- cubic elemental ruthenium (space group Fm-3m), (110) face, 9.4 Å thick: DFT (PBE) mean nearest-neighbour distance 2.590 Å, geometric slab thickness excluding atomic radii 7.813 Å, minimum interatomic distance 2.554 Å
- platinum, (001) face, 11.7 Å thick: DFT-LDA mean nearest-neighbour distance 2.723 Å, geometric slab thickness excluding atomic radii 9.606 Å, minimum interatomic distance 2.710 Å
- orthorhombic MoN2Ti3 (space group Imm2), (010) face, 8.3 Å thick: r2SCAN meta-GGA mean nearest-neighbour distance 2.021 Å, geometric slab thickness excluding atomic radii 6.502 Å, minimum interatomic distance 1.958 Å
- tetragonal AgCoCu (space group I4mm), (110) face, 5.5 Å thick: DFT-LDA mean nearest-neighbour distance 2.454 Å, geometric slab thickness excluding atomic radii 4.036 Å, minimum interatomic distance 2.328 Å
- β-trigermanium tetranitride, (0001) face, 7.8 Å thick: DFT (PBE) mean nearest-neighbour distance 1.811 Å, geometric slab thickness excluding atomic radii 6.897 Å, minimum interatomic distance 1.738 Å
- trigonal Br6PbZr (space group P312), two-dimensional (2D) nanosheet, layer count 3: r2SCAN+D3(BJ) mean nearest-neighbour distance 2.685 Å, thickness t measured between outermost atomic centres 15.72 Å, mean interlayer spacing ⟨d⟩ 6.310 Å
- Mg3Zn2O5 (space group C2/m), (100) surface, 4.3 Å film: DFT (PBEsol) mean nearest-neighbour distance 1.886 Å, geometric slab thickness excluding atomic radii 3.254 Å, minimum interatomic distance 1.839 Å
- monoclinic Ag2BrI (space group C2/m), (100) face, 12.8 Å thick: DFT (PBE) (remark: doubtful: the cells may differ in a second way, such as a distortion that only some of them made, so their differences needn't come from the stated change) mean nearest-neighbour distance 2.743 Å, geometric slab thickness excluding atomic radii 12.00 Å, minimum interatomic distance 2.596 Å
- monoclinic Cu2Pd5 (space group C2/m), (100) face, 5.5 Å thick: DFT (PBE) mean nearest-neighbour distance 2.619 Å, geometric slab thickness excluding atomic radii 4.402 Å, minimum interatomic distance 2.599 Å
- trigonal C3GeSn4 (space group P3m1), (11-20) face, 3.8 Å thick: DFT (PBE) mean nearest-neighbour distance 2.142 Å, geometric slab thickness excluding atomic radii 3.518 Å, minimum interatomic distance 2.068 Å
- Cu3Au-type MnPt3, (111) face, 4.5 Å thick: DFT (PBE) mean nearest-neighbour distance 2.731 Å, geometric slab thickness excluding atomic radii 2.277 Å, minimum interatomic distance 2.724 Å
- monoclinic C5HfNb2Ta2 (space group Cm), (010) face, 6.7 Å thick: DFT (PBEsol) mean nearest-neighbour distance 2.156 Å, geometric slab thickness excluding atomic radii 4.594 Å, minimum interatomic distance 2.075 Å
- AlCu, (10-10) film, about 7 Å thick ({211} on the underlying cubic axes), with Ni for the outermost Cu: DFT (PBEsol) mean nearest-neighbour distance 2.406 Å, thickness t measured between outermost atomic centres 5.183 Å, nearest-neighbour separation between a substitutional atom and the host film 2.322 Å
- B2 AlIr, (110) face, 8.5 Å thick: DFT (PBEsol) mean nearest-neighbour distance 2.544 Å, geometric slab thickness excluding atomic radii 6.568 Å, minimum interatomic distance 2.501 Å
- YTaO4 (space group P21), (100) surface, 10.2 Å film: DFT (PBEsol) mean nearest-neighbour distance 2.000 Å, geometric slab thickness excluding atomic radii 9.574 Å, minimum interatomic distance 1.845 Å
- ZrTa5C6 (space group C2/m), (100) surface, 14.4 Å film: DFT (PBE) mean nearest-neighbour distance 2.196 Å, geometric slab thickness excluding atomic radii 12.80 Å, minimum interatomic distance 2.101 Å
- tetragonal Ba2IrO4 (space group I4/mmm), (001) face, 13.1 Å thick: DFT-LDA mean nearest-neighbour distance 2.182 Å, geometric slab thickness excluding atomic radii 10.55 Å, minimum interatomic distance 1.973 Å
- monoclinic NiRuSi2 (space group P21), (001) face, 9.1 Å thick: DFT (PBEsol) mean nearest-neighbour distance 2.354 Å, geometric slab thickness excluding atomic radii 7.540 Å, minimum interatomic distance 2.333 Å
- cubic CoMoSi (space group F-43m), (110) face, 7.8 Å thick: DFT (PBE) mean nearest-neighbour distance 2.320 Å, geometric slab thickness excluding atomic radii 6.097 Å, minimum interatomic distance 2.261 Å
- tetragonal C2HfTa (space group P4/mmm), (110) face, 9.0 Å thick: DFT (PBEsol) mean nearest-neighbour distance 2.186 Å, geometric slab thickness excluding atomic radii 6.834 Å, minimum interatomic distance 2.060 Å
- BiSb3SeTe5, two-dimensional (2D) nanosheet: DFT (PBEsol) mean nearest-neighbour distance 2.941 Å, thickness t measured between outermost atomic centres 7.488 Å, a-axis lattice constant 4.221 Å, b-axis length 7.324 Å, avg. distance from Te to its 3 NNs 3.055 Å, avg. distance from Se to its 3 NNs 2.804 Å
- monoclinic GeSiTi (space group C2/c), (110) face, 7.6 Å thick: DFT (PBEsol) mean nearest-neighbour distance 2.538 Å, geometric slab thickness excluding atomic radii 6.204 Å, minimum interatomic distance 2.501 Å
- PtBi2 (space group I4/mmm), (100) surface, 8.5 Å film: DFT (PBEsol) mean nearest-neighbour distance 2.843 Å, geometric slab thickness excluding atomic radii 6.633 Å, minimum interatomic distance 2.710 Å
- S3SeSn4Te4, two-dimensional (2D) nanosheet: DFT (PBE) mean nearest-neighbour distance 2.731 Å, thickness t measured between outermost atomic centres 3.647 Å, a-axis lattice constant 7.825 Å, b-axis length 13.64 Å, avg. distance from Se to its 3 NNs 2.740 Å, avg. distance from S to its 3 NNs 2.630 Å